DFT results

formula, space group, system, theory, remark, result
Si (Fd-3m) with Te on 1.85% of the Si sites (9.2×10²⁰ cm⁻³), -, "periodic array of neutral dopants, at the undoped r2SCAN lattice, no spin-orbit coupling", HSE06 on r2SCAN geometries, this method missed its lab check, height of the Fermi level above the valence band top 1.419 eV; electron optical mass 0.392 m₀; unscreened plasma frequency 2.54 eV
gas-phase dissociation Ru(Me-amd) → Ru + Me-amd, -, "Me-amd: N,N'-dimethylacetamidinato", ωB97M-V//ωB97X-D3(BJ), not checked against measurements; a ground state's spin is unsure; an atom's spin-orbit lowering may be too small, "bond strength (BDE, 0 K) 2.97 eV"
isolated neutral B–Fe atom pair, -, "lowest state found, V(r)/(Z_1Z_2e²/4πε_0r)", scalar-relativistic r2SCAN, not checked against measurements, interatomic screening function at 0.8 Å separation 0.0206; interatomic screening function at 0.9 Å separation 0.0127; interatomic screening function at 1 Å separation 0.00747; interatomic screening function at 1.1 Å separation 0.00403; interatomic screening function at 1.2 Å separation 0.00170; interatomic screening function at 1.3 Å separation 0.000117
gas-phase reaction AlEt3(AsH3) → AlEt3 + AsH3, -, -, ωB97M(2)//PBE0-D3(BJ), this method missed its lab check, bond dissociation enthalpy (BDE) at 298 K 35.5 kJ/mol
PdAl, #198, Al–vacancy pair on the Pd sublattice, RPBE, the same calculation in r2SCAN missed its lab check on diffusion in compounds, "migration barrier Em 1.87 eV; Q (formation plus migration), stoichiometric crystal at 300 °C 4.70 eV"
β-Si3N4(0001) with 6.0 NH2/nm² and 6.0 NH/nm², -, "band of the bend of NH bonded to two Si (the lower in wavenumber of 2 such; one mode per cell) at the reacting site before the step N-H* + SiMe3Cl → N-SiMe2Cl* + CH4, 1.5 nm² surface cell", DFT-PBEsol, "such values missed their lab check in r2SCAN+rVV10; less sure, as it couples to atoms that were held", harmonic normal-mode frequency 837 1/cm
gas-phase ion-pair formation e⁻ + AlMe2(NH3) → AlMe(NH3)⁺ + CH3⁻ + e⁻, -, -, PBE0-D3(BJ)//ωB97X-D3(BJ), not checked against measurements, reaction threshold energy from thermochemistry at 0 K 8.59 eV
dissociation of cyclo[C(CHCH2)CHCHCHCH]* into cyclo[C(CHCH2)CCHCHCH]* and H* on the Si-terminated IrSi(011) surface (axes b < a < c), -, -, rev-vdW-DF2, not checked against measurements, reaction energy at infinite separation of the adsorbed species 0.02 eV
amorphous phase of InGaZnO4 (270 K/ps quench), -, "In atom (with a share of the trapped electrons; neighbours O at 2.11, 2.14, 2.16 and 2.19 Å; nearest metal In at 2.85 Å; 4.11 Å from the defect) at interstitial H (charge -1; as a hydroxyl; nearest metals Ga at 2.2 Å, In at 2.6 Å, In at 2.6 Å, Zn at 2.9 Å and In at 3.4 Å)", DFT-r2SCAN, "not checked against measurements; a learned potential made the glass; it may ionize in a larger cell; metals trap two of the electrons, and in HSE06 such forms are almost never as stable as charge +1; without the cell's charged background, about 0.2 eV higher per unit of positive charge; with the core hole its sign may differ", "In 1s binding energy shift in the initial-state approximation, relative to the In mean in the pristine film 0.28 eV; In 1s binding energy shift in the initial-state approximation, relative to the same atom without the defect 0.22 eV"
diamond cubic Si, Fd-3m, "interstitial Fe next to interstitial H, charge +2, spin 3/2, about Cs symmetry, nucleus: Si with 1 H at 1.59 Å, 3 Si at 2.34 to 2.41 Å and 1 Fe at 2.47 Å, 2.47 Å from the atom with the most spin", PBEsol on HSE06 geometries, -, N↑ − N↓ in the atom's Voronoi cell -0.012 electrons
(0001) face of α-quartz (SiO2) carrying 9.7 geminal silanol groups per square nanometre, -, "ordered monolayer of the silanetriol C11H24O3Si (O-H* + R-Si(OH)3 → O-Si(OH)2R* + H2O, R = undec-10-enyl)", rev-vdW-DF2, "this kind of calculation missed its lab check; the silanes aren't cross-linked; at one density or more, includes a rearrangement of the surface", "surface coverage giving the lowest energy per molecule, out of 3.25 and 4.87 4.87 molecules/nm²"
the gas-phase dissociation SiCl2I2 → SiClI2 + Cl, -, -, ωB97M-V//ωB97X-D3(BJ), not checked against measurements, "bond strength (BDE, 0 K) 4.48 eV"